- Zr$_{2}$N (space group I4$_{1}$/amd, no. 141), +4.5% equibiaxial strain in (001): HSEsol calculated bandgap energy 0.0 eV
- monoclinic Nb$_{6}$C$_{5}$: hybrid DFT (HSE06) calculated bandgap energy 0.0 eV; vs lab value: Nb6C5 (phase not stated): band gap = 0 eV (a metal, no gap)